Calculated properties

* dissociation of an isolated MoBr4 molecule into MoBr3 and Br⁻ upon capture of a free electron: PBE0-D3(BJ)//ωB97X-D3(BJ) (remark: not checked against measurements) thermochemical threshold E_th(0 K) -0.37 eV